DFT results

hexagonal ZnIn<sub>2</sub>S<sub>4</sub> [P-3m1, No. 164] by r2SCAN+rVV10 and r2SCAN -> position of the strongest infrared absorption band 246 cm^-1, maximum IR mode intensity 676 km/mol, total integrated IR intensity 2086 km/mol, maximum polar-mode LO frequency ω<sub>LO</sub> 397 cm^-1